compound	space group	system	functional	result
sodium palladium bromide (Na$_2$PdBr$_6$)	R$\bar{3}$	lattice parameters set to Na$_2$PdCl$_6$ values	rev-vdW-DF2	second-order elastic constant C$_{33}$ 61.71 GPa; second-order elastic constant C$_{44}$ 22.56 GPa; polycrystalline Poisson's ratio ν (Hill average) 0.378
Mg3GaN3	P63/mmc	-	PBEsol	second-order elastic constant C$_{33}$ 230.9 GPa; second-order elastic constant C$_{44}$ 15.46 GPa; polycrystalline Poisson's ratio ν (Hill average) 0.362; polycrystalline P-wave velocity 6.557 km/s; polycrystalline shear wave velocity 3.046 km/s; Debye temperature derived from elastic moduli 425.7 K
intermetallic Ba$_2$PtNi$_3$	R$\bar{3}$m	-	r2SCAN	second-order elastic constant C$_{33}$ 125.6 GPa; second-order elastic constant C$_{44}$ 24.79 GPa; polycrystalline Poisson's ratio ν (Hill average) 0.365; polycrystalline P-wave velocity 3.549 km/s; polycrystalline shear wave velocity 1.636 km/s; Debye temperature derived from elastic moduli 206.6 K
potassium aluminum selenide (KAlSe$_2$)	I4/mcm	-	r2SCAN	second-order elastic constant C$_{33}$ 96.72 GPa; second-order elastic constant C$_{44}$ 17.07 GPa; polycrystalline Poisson's ratio ν (Hill average) 0.228; polycrystalline P-wave velocity 3.865 km/s; polycrystalline shear wave velocity 2.295 km/s; Debye temperature derived from elastic moduli 255.1 K
barium platinum boride (BaPt$_3$B)	P4mm	-	r2SCAN	second-order elastic constant C$_{33}$ 192.2 GPa; second-order elastic constant C$_{44}$ 41.79 GPa; polycrystalline Poisson's ratio ν (Hill average) 0.357; polycrystalline P-wave velocity 3.783 km/s; polycrystalline shear wave velocity 1.786 km/s; Debye temperature derived from elastic moduli 230.2 K
Mg$_2$InSbO$_6$	R3	-	PBEsol	second-order elastic constant C$_{33}$ 250.3 GPa; second-order elastic constant C$_{44}$ 79.90 GPa; polycrystalline Poisson's ratio ν (Hill average) 0.282; polycrystalline P-wave velocity 6.894 km/s; polycrystalline shear wave velocity 3.800 km/s; Debye temperature derived from elastic moduli 562.4 K
Rb$_2$GeBr$_4$	I4/mmm	-	WC	second-order elastic constant C$_{33}$ 35.53 GPa; second-order elastic constant C$_{44}$ 3.59 GPa; polycrystalline Poisson's ratio ν (Hill average) 0.325; polycrystalline P-wave velocity 2.809 km/s; polycrystalline shear wave velocity 1.430 km/s; Debye temperature derived from elastic moduli 144.2 K
Cd2Sn2STe3	P4/mmm	-	PBEsol	second-order elastic constant C$_{33}$ 103.4 GPa; second-order elastic constant C$_{44}$ 14.47 GPa; polycrystalline Poisson's ratio ν (Hill average) 0.317; polycrystalline P-wave velocity 3.564 km/s; polycrystalline shear wave velocity 1.844 km/s; Debye temperature derived from elastic moduli 204.8 K